Computed values

With r²SCAN+rVV10, we obtain for NbSnPt₂Se₈ (P2/m) a volumetric mass density of 7.333 g/cm3, an average nearest-neighbor distance ⟨dNN⟩ of 2.549 Å, a unit cell dimension a of 6.412 Å, a b of 3.714 Å, a lattice constant c of 11.73 Å and a ∠(a, c) of the conventional cell of 90.39 degrees. With r2SCAN, we obtain for Nb2RuAl3 (R-3m) a volumetric mass density of 6.567 g/cm3, an average nearest-neighbor distance ⟨dNN⟩ of 2.620 Å, a unit cell dimension a of 5.173 Å, a lattice constant c of 12.04 Å and an average Nb-site bond length (16 nearest neighbors) of 3.017 Å. With r2SCAN, we obtain for Cs2Ag2SeTe (P-6m2) a volumetric mass density of 5.406 g/cm3, an average nearest-neighbor distance ⟨dNN⟩ of 3.082 Å, a unit cell dimension a of 4.728 Å, a lattice constant c of 10.92 Å and an average Cs-site bond length (12 nearest neighbors) of 3.861 Å. With r2SCAN, we obtain for HfNb₃N₄ (I4/mmm) a volumetric mass density of 9.728 g/cm3, an average nearest-neighbor distance ⟨dNN⟩ of 2.217 Å, a unit cell dimension a of 4.439 Å, a lattice constant c of 8.892 Å and an average Nb-site bond length (6 nearest neighbors) of 2.222 Å.